Calculated properties

DFT-PBEsol predicts that Ta<sub>5</sub>Al (C2/m, No. 12) has a volume per atom of 17.4 Å³ per atom.